Calculated properties

Formula & Space group & System & Functional & Remark & Result \\
\hline
monoclinic HfO2(010) between molybdenum(110) electrodes & - & O atom (bonded to 3 Hf at 2.06 to 2.08 Å; 2.5 Å from the defect's centre; 3.5 Å into the monoclinic HfO2(010) from the electrode's outer plane) at an O vacancy (4.0 Å into the monoclinic HfO2(010) from the electrode's outer plane) in a stack & r²SCAN ΔSCF & atoms' shifts narrowly missed their lab check; one small model of the interface; the oxide's binding energies are probably too high & Fermi-level-referenced O 1s binding energy (calibrated with one measured line) 530.92 eV \\
cubic diamond (carbon) & - & Ce(C) center, electrically neutral & r²SCAN + T-matrix & not checked against measurements & lowest resonant phonon-scattering frequency, sharp or broad, from the scattering phase shifts 3.9 THz \\
hafnon (hafnium(IV) silicate) & - & Ag(Si) center & r²SCAN with HSE06 band edges & - & zero-phonon line energy E_ZPL for capture of an electron by the defect with charge -1 4.01 eV; relaxation energy E_rel (electron capture, initial charge -1) 0.74 eV; mean phonon energy of the q → q − 1 electron-capture transition with q = -1 77 meV; lower-bound Huang-Rhys factor for capture of an electron by the defect with charge -1 9.5; classical activation energy for non-radiative electron capture by a centre of charge -1 3.62 eV; emission FWHM at 300 K for electron capture in charge state -1 0.59 eV \\
cluster of 5 Co atoms on Si(111) with each top Si atom bonded to one CH3 & - & most favorable adsorption geometry found, cluster unreacted with the surface & r²SCAN+rVV10 & this method missed its lab check; may include a change of the surface itself; an atom lies within the surface; the lowest form lies wholly beneath the top layer & energy gain per atom on clustering of isolated adatoms (positive if clustering is favourable) 0.66 eV; ΔE for detaching one adatom to infinite separation on the surface 1.14 eV; E_b/n relative to isolated gas-phase atoms (positive = bound) 3.93 eV; E_frag (3 + 2 atoms, fragments adsorbed) 1.82 eV \\
SiH2Cl2(ads) → SiH2Cl(ads) + Cl(ads) on TaSi2(10-12) (Si termination, I precoverage 6.5 nm⁻²) & - & surface cell area 1.53 nm² & harmonic transition-state theory on r²SCAN+rVV10//rev-vdW-DF2 & the same calculation in rev-vdW-DF2 missed its lab check on clean surfaces' barriers; the layer rearranges into a higher form than its reference, and a lower one may exist; the search may have missed a lower arrangement of the layer & log₁₀ of the reaction probability per gas-surface collision at 300 °C, without blocking by the layer -20.8 \\
gaseous SbMe2(NCO) & - & name: (isocyanato)dimethylantimony & binary-encounter-Bethe (BEB) theory on G0W0 levels//ωB97X-D3(BJ) & not checked against measurements & Maxwellian electron-impact ionization rate coefficient at T_e = 2 eV 4.1e-16 m³/s; Maxwellian electron-impact ionization rate coefficient at T_e = 3 eV 3.2e-15 m³/s; Maxwellian electron-impact ionization rate coefficient at T_e = 5 eV 2.1e-14 m³/s; Maxwellian electron-impact ionization rate coefficient at T_e = 10 eV 1.1e-13 m³/s \\
amorphous ternary oxide containing indium and gallium in a mole ratio of 1 to 2 & - & O atom (bonded to 2 In and 1 Ga at 1.85 to 2.21 Å), pristine, quenched model 6 & r²SCAN with semicore states & such values missed their lab check; a learned potential made the glass; the sign means little, as η is near 1 & C_Q (e²qQ/h) of ¹⁷O 5.67 MHz \\
interstitially incorporated Rh in amorphous Al2SiO5 & - & charge state +1, E_F at midgap, averaged over the lowest-energy site of each cell & DD-PBE0 on r²SCAN geometries & not checked against measurements; a learned potential made the glass & incorporation energy relative to an isolated Rh atom -2.51 eV \\
C2H5 on I/Mo(110) at an I precoverage of 5.3 atoms/nm² & - & surface cell area 1.12 nm² & rev-vdW-DF2 & - & Bader net charge Q_ads -0.49 e; adsorption-induced work function shift Δφ -0.13 eV; ω_max of the adsorbate (harmonic) 3023 1/cm \\
3C-carborundum & - & Si(i) center, 3C polytype, charge +2, spin 1, about C3v symmetry, nucleus: C with 4 Si at 1.87 to 1.91 Å, 4.73 Å from the atom with the most spin, mean of 3 alike & HSE & the ground state is unsure; the cell is far too small for this state & isotropic ¹³C hyperfine coupling constant 10.2 MHz; dipolar ¹³C hyperfine coupling constant T (A∥ = a_iso + 2T) 0.04 MHz; Voronoi spin population of the atom 0.006 electrons; spin-up minus spin-down s occupation in the atom's PAW sphere 0.003 electrons; integrated p spin density inside the atomic PAW sphere -0.002 electrons \\
Ir(100) slab, initially bare, with Br surface coverage of 10.2 atoms per square nanometre & - & 1.18 nm² surface cell & r²SCAN+rVV10 & - & mean net atomic charge (Bader) of added Br with 1 Ir neighbours -0.23 e; mean Br-Ir bond length for added Br bonded to 1 Ir 2.409 angstrom \\
diffusion of the pair of substitutional Mn and a vacancy on Al sites along the Σ3 (112)[1-10] symmetric tilt grain boundary in L12 Al3Sc & - & - & GGA-PBEsol & not checked against measurements & activation energy for migration along [1-10] 1.58 eV; activation energy for migration along [11-1] 1.37 eV; lowest-direction migration energy relative to bulk 0.17 eV; migration barrier in the easiest direction minus the bulk's, plus the segregation energy -0.36 eV \\
orthorhombic Rh2Si & Pnma, no. 62 & isostructural with Co2Si, axes chosen so that b < a < c, pulled parallel to [001], only the axial stress nonzero & r²SCAN & - & separation of the rhodium–silicon neighbours most extended by the load at 12.5% applied tensile strain 2.902 angstrom; separation of the rhodium–silicon neighbours most extended by the load at 15% applied tensile strain 3.033 angstrom; separation of the rhodium–silicon neighbours most extended by the load at 17.5% applied tensile strain 3.127 angstrom; separation of the rhodium–silicon neighbours most extended by the load at 20% applied tensile strain 3.199 angstrom; separation of the rhodium–silicon neighbours most extended by the load at 22.5% applied tensile strain 3.263 angstrom \\
gas-phase protonolysis of the In–Cp bond in CpIn by HCl, giving InCl + CpH & - & - & ωB97M-V//ωB97X-D3(BJ) & - & κ_Eck at 100 °C for the highest-lying TS 1.1; κ_Eck at 200 °C for the highest-lying TS 1; κ_Eck at 300 °C for the highest-lying TS 1; κ_Eck at 400 °C for the highest-lying TS 1 \\
magnesium monoxide & - & Sc(Mg) center, charge +1, atom: O with 1 Sc at 2.10 Å and 5 Mg at 2.12 to 2.14 Å, 2.1 Å from the defect & r²SCAN ΔSCF & such values missed their lab check & O 1s XPS chemical shift relative to the defect-free host 0.68 eV; O 1s initial-state CLS vs. defect-free bulk 0.90 eV; final-state contribution to the O 1s core-level shift relative to the perfect crystal -0.22 eV \\
In-Ga-Zn oxide (amorphous, 2:3:1 metal atomic ratio) & - & O atom (bonded to 2 Ga at 1.84 to 1.87 Å), pristine, quenched model 5 & r²SCAN with semicore states & such values missed their lab check; a learned potential made the glass & C_Q (e²qQ/h) of ¹⁷O 5.32 MHz \\
loss of one H atom from adsorbed N2H4 to the Ru(10-15) surface, leaving NH2NH* and H*, at a NH precoverage of 8.9 per nm² & - & surface cell area 1.35 nm² & harmonic transition-state theory on RPBE//rev-vdW-DF2 & - & log10 k_fwd (s⁻¹) at 200 °C 3.1; log10 k_fwd (s⁻¹) at 300 °C 4.7; log10 k_fwd (s⁻¹) at 400 °C 5.8; log10 of the backward rate constant in site⁻¹ s⁻¹ at 300 °C and unit coverages 7.3 \\
monoclinic HfO2 with a fluorinated (001) face carrying bridging fluorine at an areal density of 7.6 nm⁻² & - & surface O atom (bonded to 2 Hf, and to Si of the adsorbate; 0.4 Å below the adsorbate-free surface's top heavy atom) beside intact adsorbed SiF4, surface coverage 0.95 nm⁻² & HSE06 ΔSCF on r²SCAN+rVV10 geometries & its lab check passed, but had no case like this; one of several forms of this termination; the surface is metastable, as it has a lower form; at best metastable, as a reacted form is lower & E_B(O 1s) (adsorbate-free surface E_vac = 0, calibrated to one experimental line) 537.63 eV; O 1s binding energy shift relative to the substrate peak 1.15 eV \\
HfZrO4 & Pc & Sc on Hf's site next to a vacancy of O, on the O site with 2 Hf + 1 Zr neighbours at a mean 2.11 Å, net spin 1 μB at charge -2 and 0 μB at charge -3, in a metastable form at charge -2 & HSE & the pair isn't bound at some charges; such energies were too low in their lab check & vertical electron photoionization energy of the defect in charge state -3 1.39 eV \\
bare (010) β-Ga2O3 & - & C atom (bonded to H and 2 C; one of 5 alike) of intact adsorbed aniline, surface coverage 0.73 nm⁻² & r²SCAN ΔSCF on r²SCAN+rVV10 geometries & not checked against measurements; the surface is metastable, as it has a lower form & carbon 1s core-level binding-energy shift relative to C bonded to H and 2 C in gaseous aniline, a mean over 5 such atoms 1.08 eV; initial-state part of the C 1s shift (relative to C bonded to H and 2 C in gaseous aniline, a mean over 5 such atoms) 2.14 eV; final-state (screening) part of the C 1s shift (relative to C bonded to H and 2 C in gaseous aniline, a mean over 5 such atoms) -1.06 eV \\
In-Ga-Zn oxide (amorphous, 1:2:1 metal atomic ratio) & - & Ga atom (bonded to 4 O; to 5 O without the defect; 2.32 Å from the defect) at an O vacancy (charge +2; the missing O was bonded to 1 In and 3 Ga; nearest metals In at 2.0 Å, Ga at 2.3 Å, Ga at 2.3 Å, Ga at 2.6 Å and Ga at 3.4 Å) & r²SCAN & such values missed their lab check; a learned potential made the glass; includes a lasting rearrangement of the glass & NQCC C_Q for Ga-71 -13.7 MHz; EFG asymmetry parameter η 0.59 \\
In3AlAs4 & P-43m & Rh on In's site, an ordered alloy & HSE & - & lowest stable charge state -1 e \\
α-cristobalite SiO2(101) surface with 4.9 single silanol groups per nm² & - & C atom (in C12H14Hf; bonded to 3 H and C; one of 2 alike) of the adsorbed product of the step O-Hf(MeCp)2(OMe)* + H → O-Hf(MeCp)2* + MeOH (earlier: Hf(MeCp)2Me(OMe) binds at O-H and loses Me as CH4), surface coverage 0.61 nm⁻² & HSE06 ΔSCF on r²SCAN+rVV10 geometries & not checked against measurements; the product may have lower forms & core-level C 1s binding-energy shift (relative to C bonded to 3 H and C in gaseous Hf(MeCp)2Me(OMe)) -0.28 eV \\
β-trisilicon tetranitride & - & Al(Si) center, zero net charge, N↑ − N↓ = 1 & r²SCAN & sensitive to a small gap between the defect's levels & stretching force constant between aluminum and each of its 3 nearest nitrogen atoms 14.0 eV/Å²; k_stretch(Al–N) for the 4th nearest N 11.1 eV/Å² \\
rhombohedral lanthanum aluminium oxide & - & N(O)-V(O) pair, charge -1, atom: O with 2 Al at 1.88 to 1.92 Å and 4 La at 2.52 to 2.81 Å, 2.7 Å from the defect & r²SCAN ΔSCF & such values missed their lab check & O 1s XPS chemical shift relative to the defect-free host -0.23 eV; O 1s initial-state CLS vs. defect-free bulk -0.21 eV; final-state contribution to the O 1s core-level shift relative to the perfect crystal -0.02 eV \\
In-Ga-Zn oxide (amorphous, 3:1:1 metal atomic ratio) & - & Ga atom (bonded to 5 O; 3.36 Å from the defect) at an O vacancy holding two H (charge 0; as two H on metals; the missing O was bonded to 2 In and 1 Ga; nearest metals In at 1.8 Å, Ga at 2.0 Å, In at 2.9 Å, Zn at 3.1 Å and In at 3.3 Å) & r²SCAN & not checked against measurements; a learned potential made the glass; includes a lasting rearrangement of the glass; with the core hole its sign may differ & initial-state contribution to the Ga 1s binding energy shift from the average over Ga atoms in the defect-free film -0.03 eV; initial-state chemical shift of the Ga 1s XPS binding energy from the same atom's defect-free value 0.08 eV \\
B1 lead monosulfide & - & Mn(Pb) center & HSE & - & nearest-neighbour Mn–S distance, charge state 0 2.54 angstrom; distance of the Mn atom from the lattice site, charge 0 0.35 angstrom \\
unterminated amorphous InGaZnO4 & - & reaction Si2Cl6 → SiCl3* + SiCl3* (dissociative adsorption; SiCl3 = trichlorosilyl), 1.16 nm² supercell & r²SCAN+rVV10 & one patch of a glass that a learned potential made & ZPE(TS) − ZPE(adsorbed reactants) -0.02 eV; zero-point correction to E_TS − E(separated reactants) 0.02 eV; zero-point energy correction to the adsorption energy before reaction 0.03 eV; ZPE contribution to the product energy relative to the separated reactants 0.03 eV \\
zinc-blende GaAs & F-43m & C on As's site next to a vacancy of As, net spin 1 μB at charge -1 and 0 μB at charge -2 & HSE & one charge is never the lowest (negative U); the pair isn't bound at some charges; such values missed their lab check & structural relaxation energy of the q = -1 state from the atomic positions of the q = -2 state 0.68 eV; structural relaxation energy of the q = -2 state from the atomic positions of the q = -1 state 0.44 eV \\
GB diffusion of C in bcc W (along the Σ5(210)[001] STGB) & - & - & r²SCAN & this method missed its lab check; may depend on the cell's width & C interstitial migration barrier along [001] 1.13 eV \\
wurtzite Al0.67Sc0.33N(0001) film sandwiched between Ti-terminated TiN(111) electrodes under short-circuit conditions & - & 8 cation planes thick, ordered alloy with zigzag chains of the rarer cation, rock-salt TiN strained to fit the film, abrupt single-domain model, with Al in place of all the outermost cations at its top interface, polarized away from the top interface & PBEsol with a finer k-mesh on r²SCAN+rVV10 geometries & the same calculation in HSE06 missed its lab check; the electrode is strained by up to 5.6% & φ_Bn at the interface where P points from the electrode into the film 0.50 eV; n-type SBH (polarization into the interface) 1.55 eV; Φ_p (P pointing away from the interface) 2.51 eV; p-type SBH (polarization into the interface) 1.46 eV \\
SiO2 on Si0.5Ge0.5(001) pseudomorphic to Si & - & interstitial H (charge +1; 1.8 Å into the Si0.5Ge0.5 from the interface; nearest its centre are H at 0.0 Å, Si at 1.7 Å and Si at 1.7 Å) in a stack & PBEsol on HSE06 geometries & atoms' shifts narrowly missed their lab check; one small model of the interface; the alloy is an ordered stand-in; includes a wider rearrangement of the stack & initial-state Si 2p BE shift due to the defect for the atom with the lower of 2 distinct values 1.7 Å from its center 1.23 eV; initial-state ΔBE(Si 2p) due to the defect (single atom, higher ΔBE of 2 site types 1.7 Å from defect center) 1.29 eV; initial-state O 1s BE shift due to the defect for the atom with the lower of 2 distinct values 2.5 Å from its center 0.74 eV; initial-state ΔBE(O 1s) due to the defect (single atom, higher ΔBE of 2 site types 2.5 Å from defect center) 0.85 eV; initial-state O 1s BE with the defect minus that without it, for one atom 2.6 Å from the defect center 0.65 eV; initial-state Si 2p BE with the defect minus that without it, for one atom 3.2 Å from the defect center 0.78 eV \\